Calculated properties

crystal; system; theory; remark; result
CH3C(C)CCH2 adsorbed on Ru(0001); -; rev-vdW-DF2; -; "net Bader charge on the adsorbate -0.85 e; work function change on adsorption (one adsorbate per 1.02 nm²) -0.52 eV; highest harmonic wavenumber of the adsorbate 3023 cm-1"
Ni(Me-amd) adsorbed on Ni/Si-terminated NiSi(111); Me-amd: N,N'-dimethylacetamidinate; rev-vdW-DF2; -; "net Bader charge on the adsorbate -0.80 e; work function change on adsorption (one adsorbate per 1.16 nm²) -1.21 eV; highest harmonic wavenumber of the adsorbate 3072 cm-1"
Mo(CO)₃ on O/Mo(110) at an O precoverage of 11.4 atoms/nm²; slab area 1.75 × 10⁻¹⁴ cm² per cell; rev-vdW-DF2; "the layer rearranges into a higher form than its reference, and a lower one may exist; the layer has a lower arrangement that the search missed"; "net Bader charge on the adsorbate 0.09 e; work function change on adsorption -0.13 eV; highest harmonic wavenumber of the adsorbate 2031 cm-1"
SiHMe3 adsorbed on Si(110), with one H on each top Si atom; adsorbed without dissociation, 0.80/nm²; r2SCAN+rVV10; -; "net Bader charge on the adsorbate -0.01 e; vacuum level shift on adsorption 0.14 eV"
SiH₂Br adsorbed on the Si-terminated C54 TiSi₂(111) surface; -; rev-vdW-DF2; -; "net Bader charge on the adsorbate -0.37 e; work function change on adsorption (one adsorbate per 1.36 nm²) 0.28 eV; highest harmonic wavenumber of the adsorbate 2086 cm-1"
CoCp(CO)2 adsorbed on bare Ir(111); adsorbed without dissociation, 0.98/nm²; r2SCAN+rVV10; "partly dissociated, with a bond stretched by over 18%; at best metastable, as a reacted form is lower in r2SCAN+rVV10"; "net Bader charge on the adsorbate -0.27 e; work function change on adsorption -1.00 eV"
AlH(acac) adsorbed on Al/Sc-terminated Al3Sc(111); acac: acetylacetonate; rev-vdW-DF2; -; "net Bader charge on the adsorbate -0.24 e; work function change on adsorption (one adsorbate per 1.16 nm²) -0.87 eV; highest harmonic wavenumber of the adsorbate 3117 cm-1"
CH3CH2OH on clean Cu(100); adsorbed without dissociation, 0.99/nm²; r2SCAN+rVV10; -; "net Bader charge on the adsorbate -0.01 e; work function change on adsorption -0.76 eV"